DFT-r2SCAN predicts that Au2La3Sn2 (C2/m) has a shear modulus of 26.1 GPa, an elastic modulus (E) of 69.1 GPa, a negative ratio of transverse to axial strain of 0.33, a density of 8.53 g cm⁻³, a bulk modulus of 64.8 GPa and a universal anisotropy index A^U of 0.43.
r²SCAN+rVV10 gives Ge3I2Se2 (C2/m) an average QTAIM atomic volume of Ge of 19.1 Å^3, an average QTAIM atomic volume of Se of 29.4 Å^3 and an average QTAIM atomic volume of I of 42.1 Å^3.